First-principles data

Within SCAN+rVV10, monoclinic CsRbH₂Br₂Cl₂ (C2, #5) is found to have an atomic volume of 29.8 A^3/atom. Pb at the In position (Pb_In) (next to 4 Ag and 6 Au) in monoclinic Au₃Ag₂In₃ (C2/m, #12) (substituted fraction x = 1/9) was studied in DFT (r2SCAN), where its lattice parameter a equals 9.355 angstrom, its unit-cell parameter b equals 3.713 angstrom, its unit-cell parameter c equals 9.473 angstrom, its average of the 10 shortest interatomic distances from the doping site equals 3.062 angstrom and its per-atom volume change ΔV/V_0 equals 1.717 %.